Simulation summary

At the r²SCAN level, an O atom (bonded to 1 Ga and 3 Zn; 3.09 Å from the defect) at an O vacancy holding one H (charge +1; as H on metal; the missing O was bonded to 1 Ga and 2 Zn; nearest metals Ga at 1.7 Å, Zn at 2.2 Å, Zn at 2.3 Å, Ga at 3.2 Å and Ga at 3.4 Å) in amorphous InGaZnO4 (remark: such values missed their lab check; a learned potential made the glass) shows a ¹⁷O C_Q of -2.40 MHz and an asymmetry parameter η of the electric field gradient tensor of 0.49.